First-principles data

formula; symmetry; case; theory; ionization energy (HSE06) [eV]; depth of the HSE06 conduction band minimum below the vacuum level [eV]
WMoO6; Pmn21; (010) surface; HSE06, with the vacuum from r2SCAN+rVV10; 9.21; 6.56
AlP; Pbca; (100)-oriented surface, against: water; HSE06, as a correction to r2SCAN+rVV10; 6.08; 3.36